AuCuFe2As2 (space group No. 115) | MACE-MPA-0 (machine-learned potential) | formation enthalpy 0.19 eV atom⁻¹
SnO2 (space group P3221) | GGA-PBE (remark: doubtful: it includes the strain energy of another functional's geometry) | formation enthalpy -1.32 eV atom⁻¹; vs experimental value: SnO2 (P42/mnm): formation enthalpy = -577.6 kJ/mol (298 K)
TiHf2NbSe8 (space group No. 35) | optB88-vdW | formation enthalpy -1.07 eV atom⁻¹
ZnGa2SiO6 (space group P4/mmm) | GGA-PBE (remark: doubtful: it includes the strain energy of another functional's geometry) | formation enthalpy -0.96 eV atom⁻¹
PdNiCo2Sn4 (space group No. 164) | GGA-PBEsol | formation enthalpy -0.26 eV atom⁻¹
HfZr3Se8 (space group No. 47) | MACE-MPA-0 (machine-learned potential) (remark: doubtful: it relaxed to a cell whose proportions differ from the given one's by over 8%) | formation enthalpy -1.05 eV atom⁻¹
Ba2Sr2Co3F14 (space group No. 189) | PBE+U | formation enthalpy -3.40 eV atom⁻¹
Ni4AgAuSn2 (space group R3m) | PET-OMat-S (machine-learned potential) | formation enthalpy 0.06 eV atom⁻¹
RuMnSe4 (space group Cmmm) | GGA-PBE | formation enthalpy -0.19 eV atom⁻¹
Fe6GeO8 (space group Cc) | PBE+U | formation enthalpy -1.25 eV atom⁻¹
SnGeBi2Te5 (space group No. 160) | r2SCAN+rVV10 (remark: doubtful: it includes the strain energy of another functional's geometry) | formation enthalpy -0.20 eV atom⁻¹
AlB3N2As2 (space group No. 25) | rev-vdW-DF2 | formation enthalpy -0.04 eV atom⁻¹
WAs2 (space group No. 180) | GGA-PBEsol | formation enthalpy 0.31 eV atom⁻¹
CdSnHg2S4 (space group Pmmm) | WC (remark: doubtful: it includes the strain energy of another functional's geometry) | formation enthalpy -0.44 eV atom⁻¹
CuPt-ordered Ga2PAs (space group No. 160) | PET-MAD-S 1.6 (machine-learned potential) | formation enthalpy -0.47 eV atom⁻¹
Ge3Sn2C3 (space group No. 156) | r²SCAN (remark: doubtful: it includes the strain energy of another functional's geometry) | formation enthalpy 0.41 eV atom⁻¹
ReTeMoO9 (space group No. 38) | GGA-PBE | formation enthalpy -1.38 eV atom⁻¹
In2AsSb (space group No. 156) | optB88-vdW | formation enthalpy -0.14 eV atom⁻¹
Mg3Zn3P4 (space group No. 215) | GGA-PBE | formation enthalpy -0.28 eV atom⁻¹
AlAgO3 (space group No. 221) | GGA-PBEsol (remark: doubtful) | formation enthalpy -0.03 eV atom⁻¹
TiWSi4 (space group No. 38) | GGA-PBEsol (remark: doubtful: it includes the strain energy of another functional's geometry) | formation enthalpy -0.31 eV atom⁻¹
WTiSiGe (space group Pmm2) | PET-MAD-S 1.6 (machine-learned potential) | formation enthalpy -0.16 eV atom⁻¹
Mo4STe7 (space group Cm) | vdW-DF-cx (remark: doubtful: it includes the strain energy of another functional's geometry) | formation enthalpy -0.30 eV atom⁻¹
Hf3TiN4 (space group No. 65) | PET-MAD-S 1.6 (machine-learned potential) | formation enthalpy -1.92 eV atom⁻¹